Simulation summary

formula	space group	case	method	remark	result
Ba3HfIr2O9	P63/mmc	193Ir Mössbauer spectrum	r2SCAN	-	ΔE_Q(Ir) 6.51 mm/s; iridium electric field gradient (V_zz) 42.2 ×10²¹ V/m²; electric field gradient asymmetry η at the iridium nucleus 0.00
Mg2Zn3SeS4	I-4m2	holes	HSE06 with spin–orbit coupling	-	S (300 K, doping 1e+18 cm⁻³) 660 μV/K; S (300 K, doping 1e+19 cm⁻³) 463 μV/K; S (300 K, doping 1e+20 cm⁻³) 277 μV/K; S (300 K, doping 1e+21 cm⁻³) 107 μV/K
thallium copper mercury chloride Tl2CuHgCl5	Cmc21	-	r2SCAN+rVV10	-	mercury electric field gradient (V_zz) 7.10 ×10²¹ V/m²; electric field gradient asymmetry η at the mercury nucleus 0.96; absolute value of eQV_zz/h at the mercury nucleus 66.4 MHz; highest-frequency Hg NQR line 38.0 MHz
Pd6PtAg	P4/mmm	-	r2SCAN with spin–orbit coupling	-	magneto-crystalline anisotropy energy density K_MCA -1.69 MJ/m³; magnetic anisotropy energy (MAE) -0.18 meV per magnetic atom
Ga29S71 glass	-	-	r2SCAN	-	total dielectric constant (electronic + ionic) 8.269
radium silver fluoride RaAgF6	R-3m	-	HSE06	-	calculated E_g 0.79 eV
MoPd6Au intermetallic	P4/mmm	-	r2SCAN	-	gold electric field gradient (V_zz) 5.40 ×10²¹ V/m²; electric field gradient asymmetry η at the gold nucleus 0.00
calcium rhodium oxide CaRh3O4	Pm-3n	-	r2SCAN	-	spin wave stiffness D 293 meV Å²; exchange stiffness 1.4 pJ/m
SrGa2Ge2O8	P21/c	N substitutional on O, Wyck. 4e, frac. coords 0.26 0.63 0.0, defect's lowest-energy growth limit	r2SCAN with HSE06 band edges	further charges may be stable	defect formation energy at the valence band maximum (q = +2) 0.53 eV
Ni2IrZn8 intermetallic	C2/m	-	r2SCAN	-	iridium electric field gradient (V_zz) -10.5 ×10²¹ V/m²; electric field gradient asymmetry η at the iridium nucleus 0.16
lanthanum iridium gold carbide La8IrAu2C	P-1	-	r2SCAN	-	iridium electric field gradient (V_zz) -45.9 ×10²¹ V/m²; electric field gradient asymmetry η at the iridium nucleus 0.41; absolute value of eQV_zz/h at the iridium nucleus 906 MHz; highest-frequency Ir NQR line 465 MHz; gold electric field gradient (V_zz) -13.4 ×10²¹ V/m²; electric field gradient asymmetry η at the gold nucleus 0.69
sodium lithium rhodium oxide Na2LiRhO4	P2/m	-	r2SCAN with spin–orbit coupling	-	magneto-crystalline anisotropy energy density K_MCA 0.15 MJ/m³; magnetic anisotropy energy (MAE) 0.077 meV per magnetic atom
Pt2MnIn intermetallic	I4/mmm	-	r2SCAN with spin–orbit coupling	-	orbital moment of Pt for c-axis magnetisation 0.038 Bohr magnetons; orbital moment of Mn for c-axis magnetisation 0.037 Bohr magnetons; orbital moment per Mn atom (M ∥ a) 0.024 Bohr magnetons
ScMg2Au2Zn2 intermetallic	R-3m	-	r2SCAN	-	gold electric field gradient (V_zz) 23.5 ×10²¹ V/m²; electric field gradient asymmetry η at the gold nucleus 0.00; absolute value of eQV_zz/h at the gold nucleus 311 MHz; highest-frequency Au NQR line 155 MHz
calcium magnesium nitride CaMg2N2	P-3m1	N self-interstitial	r2SCAN with HSE06 band edges	-	trap depth E_c − E_t (-/3-) 0.12 eV
tetragonal perovskite SrTaO2N	-	n-type conduction	HSE06 with spin–orbit coupling	-	S (600 K, doping 1e+18 cm⁻³) -634 μV/K; S (600 K, doping 1e+19 cm⁻³) -436 μV/K; S (600 K, doping 1e+20 cm⁻³) -248 μV/K; S (600 K, doping 1e+21 cm⁻³) -88 μV/K